Computed values

crystal & space group & method & ρ$_{calc}$ [g/cm3] & decomposition energy ΔE$_{d}$ (compound minus competing phases) [meV/atom] \\
\hline
V$_{3}$TeI$_{7}$ & Cm & r2SCAN+U+rVV10 & 5.31 & 126 \\